First-principles data

r2SCAN gives BaAu6Sb4 [P-6] a plasma frequency of 3.45 eV, a rms Fermi velocity of 5.58 ×10⁵ m/s, a resistivity times mean free path of 24.5 ×10⁻¹⁶ Ω m², a lowest plasma frequency of 2.89 eV, a highest plasma frequency of 4.36 eV and a resistivity times mean free path along best axis of 16.2 ×10⁻¹⁶ Ω m². r2SCAN predicts that Al2 Ba1 Mg5 [Immm, No. 71] has a plasma frequency of 4.20 eV, a rms Fermi velocity of 6.63 ×10⁵ m/s, a resistivity times mean free path of 19.6 ×10⁻¹⁶ Ω m², a lowest plasma frequency of 4.04 eV, a highest plasma frequency of 4.29 eV and a resistivity times mean free path along best axis of 18.8 ×10⁻¹⁶ Ω m². r2SCAN predicts that Ag6 Au5 In1 [Immm, No. 71] has a plasma frequency of 7.70 eV, a rms Fermi velocity of 12.4 ×10⁵ m/s, a resistivity times mean free path of 10.5 ×10⁻¹⁶ Ω m², a lowest plasma frequency of 6.96 eV, a highest plasma frequency of 8.09 eV and a resistivity times mean free path along best axis of 9.71 ×10⁻¹⁶ Ω m². r2SCAN gives Bi1 Ga6 In12 [P-1, No. 2] a plasma frequency of 4.62 eV, a rms Fermi velocity of 7.22 ×10⁵ m/s, a resistivity times mean free path of 17.9 ×10⁻¹⁶ Ω m², a lowest plasma frequency of 4.13 eV, a highest plasma frequency of 5.07 eV and a resistivity times mean free path along best axis of 15.4 ×10⁻¹⁶ Ω m². r2SCAN gives Ag1 Al9 Sc2 [P4/mmm, No. 123] a plasma frequency of 4.79 eV, a rms Fermi velocity of 6.87 ×10⁵ m/s, a resistivity times mean free path of 16.3 ×10⁻¹⁶ Ω m², a lowest plasma frequency of 3.90 eV, a highest plasma frequency of 5.18 eV and a resistivity times mean free path along best axis of 14.5 ×10⁻¹⁶ Ω m². r2SCAN predicts that CaPt3In6 [P21/m] has a plasma frequency of 4.03 eV, a rms Fermi velocity of 5.99 ×10⁵ m/s, a resistivity times mean free path of 19.4 ×10⁻¹⁶ Ω m², a lowest plasma frequency of 3.30 eV, a highest plasma frequency of 5.05 eV and a resistivity times mean free path along best axis of 13.1 ×10⁻¹⁶ Ω m². r2SCAN gives Cu1 Pd1 Sn2 [P-3m1, No. 164] a plasma frequency of 7.26 eV, a rms Fermi velocity of 11.1 ×10⁵ m/s, a resistivity times mean free path of 10.6 ×10⁻¹⁶ Ω m², a lowest plasma frequency of 6.25 eV, a highest plasma frequency of 7.71 eV and a resistivity times mean free path along best axis of 9.69 ×10⁻¹⁶ Ω m². r2SCAN predicts that Si3 Y5 [I4/mcm, No. 140] has a plasma frequency of 1.94 eV, a rms Fermi velocity of 1.92 ×10⁵ m/s, a resistivity times mean free path of 28.2 ×10⁻¹⁶ Ω m², a lowest plasma frequency of 1.56 eV, a highest plasma frequency of 2.10 eV and a resistivity times mean free path along best axis of 24.3 ×10⁻¹⁶ Ω m².